At the GGA-PBEsol level, Cu₂CdSnO₄ (C2/m, monoclinic) (remark: doubtful: the gap is so narrow that the bands may be crossed or inverted) shows a calculated Eg (direct) of 0.385 eV.
According to HSE06 hybrid DFT, Si₃SnC₂ (P321, trigonal) has a calculated Eg (direct) of 2.034 eV.